Calculations on randomly distributed N interstitials in zirconium disilicide (ZrSi2) [Cmcm] (5.9 for every 100 atomic sites of the perfect crystal) with DFT (PBEsol) (remark: the interstitials may not be on their most stable site) yield a typical N–N nearest-neighbor distance of 3.86 Å, a typical nearest-neighbor distance from N to Zr of 2.19 Å, a typical nearest-neighbor distance from N to Si of 1.78 Å, a typical Zr–Zr nearest-neighbor distance of 3.59 Å, a typical nearest-neighbor distance from Zr to Si of 2.67 Å and a typical Si–Si nearest-neighbor distance of 2.54 Å.